Computed values

At the DFT (PBEsol) level, Sb incorporated on the Ge sublattice in rutile GeO₂ (net charge +1 e) shows a separation between the antimony atom and each of its 4 nearest oxygen atoms of 1.97 Å, a Sb–O stretching force constant for the 4 nearest O neighbors of 13.9 eV/Å², a d(Sb–O) for the 5th–6th nearest O atoms of 1.97 Å and a radial spring constant between antimony and the 5th to 6th closest oxygen atoms of 12.0 eV/Å². At the r2SCAN meta-GGA level, Sb incorporated on the Zn sublattice in ZnInGaO₄ (R3m, #160) (modeled as ordered, charge state q = +1) shows a distance between Sb and its nearest O neighbour of 2.07 Å, a radial force constant of the shortest Sb–O pair of 9.9 eV/Å², an interatomic distance r_Sb–O (2nd nearest O) of 2.13 Å, a Sb–O stretching force constant for the 2nd nearest O atom of 4.6 eV/Å², a Sb–O distance (3rd to 4th nearest O atoms) of 2.15 Å and a spring constant for stretching between antimony and the 3rd to 4th closest oxygen atoms of 5.8 eV/Å². At the r2SCAN meta-GGA level, Sb on Ga's site in alpha-Ga2O3 (R-3c) (neutral) shows a separation between the antimony atom and each of its 3 nearest oxygen atoms of 2.16 Å, a Sb–O stretching force constant for the 3 nearest O neighbors of 4.6 eV/Å², a d(Sb–O) for the 4th–6th nearest O atoms of 2.25 Å and a radial spring constant between antimony and the 4th to 6th closest oxygen atoms of 1.9 eV/Å².